Sc2AlN3(10-10) in P-3m1, no. 164 (5.4 Å thick film) was studied in DFT-PBE, where its E_vac − E_VBM equals 4.95 eV.

A 2D sheet of Mo2WTe6 was studied in DFT (LDA), where its E_vac − E_VBM equals 5.09 eV.

A 2D sheet of ordered In0.5Ga0.5S0.5Se0.5 in R3m, no. 160 (2-layer) was studied in DFT (r2SCAN) (remark: doubtful), where its E_vac − E_VBM equals 5.81 eV.

ordered AlSe0.5S0.5(100) in Pmn2_1, no. 31 (9.4 Å thick film) was studied in DFT (LDA), where its E_vac − E_VBM equals 5.36 eV.

rock-salt scandium nitride(110) (9.6 Å thick film) was studied in RPBE, where its E_vac − E_VBM equals 3.25 eV.

The (11-20) surface of MgGeN2 in P3m1 (6.4 Å film) was studied in PBEsol+D3, where its E_vac − E_VBM equals 4.92 eV.

Within hybrid DFT (HSE06), a 2D sheet of beta-gallium(II) sulfide in P6_3/mmc, no. 194 (3-layer) is found to have an E_vac − E_VBM of 6.33 eV. Experimentally, GaS (P63/mmc) has an ionisation energy of 6.5 eV.

A 2D sheet of ordered In0.5Ga0.5Se in Cm, no. 8 (4-layer) was studied in DFT (LDA) (remark: doubtful), where its E_vac − E_VBM equals 5.29 eV.

Within DFT-PBEsol, a 2D sheet of ordered Mo0.5W0.5STe (remark: doubtful) is found to have an E_vac − E_VBM of 5.76 eV.

Within DFT-PBE, In3PAsSb(100) in Imm2, no. 44 (10.9 Å thick film) is found to have an E_vac − E_VBM of 4.63 eV.

The (110) surface of Pb2SSe in P4/mmm (8.9 Å film) was studied in HSE03, where its E_vac − E_VBM equals 4.43 eV.

wurtzite magnesium telluride(11-20) (9.1 Å thick film) was studied in DFT-PBEsol, where its E_vac − E_VBM equals 5.95 eV.

The (010) face of aluminum niobate (AlNbO4) in Cmmm, no. 65 (6.5 Å thick film) was studied in DFT-PBE, where its E_vac − E_VBM equals 7.19 eV.

The (100) face of silver copper sulfide (AgCuS) in Cmcm, no. 63 (5.8 Å thick film) was studied in DFT-PBEsol, where its E_vac − E_VBM equals 5.45 eV.

Within DFT-PBE, a 2D sheet of HfSeS in P3m1, no. 156 (2-layer) is found to have an E_vac − E_VBM of 5.72 eV.

wurtzite indium nitride(11-20) in P6_3mc, no. 186 (7.2 Å thick film) was studied in DFT (r2SCAN), where its E_vac − E_VBM equals 5.45 eV.

Within HSE06@PBE, Li3AlGa2S3Se3(010) in Cm, no. 8 (16.5 Å thick film) is found to have an E_vac − E_VBM of 6.02 eV.

The (111) face of vacancy-ordered double perovskite cesium hexachloroplumbate(IV) (6.3 Å thick film) was studied in RPBE+D3(BJ), where its E_vac − E_VBM equals 6.90 eV.

Within DFT (LDA), a 2D sheet of BiSc3Se2Te4 (remark: doubtful) is found to have an E_vac − E_VBM of 5.97 eV.

Within DFT-PBE, ordered InP0.5Sb0.5(11-20) in R3m, no. 160 (8.8 Å thick film) is found to have an E_vac − E_VBM of 4.84 eV.

ordered Sc0.5Al0.5N(11-20) in R3m, no. 160 (11.5 Å thick film) was studied in hybrid DFT (HSE06), where its E_vac − E_VBM equals 4.75 eV.

Within r2SCAN+D4, a 2D sheet of cadmium chloride (CdCl2) in R-3m, no. 166 (2-layer) is found to have an E_vac − E_VBM of 8.35 eV.

The (010) surface of Ta2O5 in Pmmn (13.0 Å film) was studied in AM05, where its E_vac − E_VBM equals 5.41 eV.

Within HSE06@PBE, the (001) face of gallium dichloride (GaCl2) in Pnna, no. 52 (9.5 Å thick film) is found to have an E_vac − E_VBM of 7.62 eV.